DFT results

## rhombohedral indium oxide
DFT (PBE) results
energy difference ΔE with respect to the Pbca phase: -11.63 meV per atom

## anatase hafnium oxide
DFT-LDA results
remark: doubtful: it includes the strain energy of another functional's geometry
energy difference ΔE with respect to the Pbca phase: 63.45 meV per atom

## hexagonal palladium disulfide (PdS₂) (P6₃/mmc, No. 194)
DFT (PBEsol) results
remark: doubtful: it includes the strain energy of another functional's geometry
energy difference ΔE with respect to the Pbca phase: 359.4 meV per atom

## cubic tungsten trioxide (WO₃) (Pm-3m, No. 221)
r2SCAN meta-GGA results
remark: doubtful
energy difference ΔE with respect to the Pbca phase: 32.36 meV per atom

## CdAs (Fm-3m)
BLYP results
remark: doubtful: it includes the strain energy of another functional's geometry
energy difference ΔE with respect to the Pbca phase: 239.7 meV per atom

## PdSe2 (P63/mmc)
PET-OMat-S (machine-learned potential) results
remark: doubtful: it includes the strain energy of another functional's geometry
energy difference ΔE with respect to the Pbca phase: 248.0 meV per atom

## rutile TiO2 (P42/mnm)
Buckingham (force field) results
energy difference ΔE with respect to the Pbca phase: -59.25 meV per atom

## hexagonal cadmium antimonide (CdSb) (P6₃mc, No. 186)
PW91 results
remark: doubtful: it includes the strain energy of another functional's geometry
energy difference ΔE with respect to the Pbca phase: 196.2 meV per atom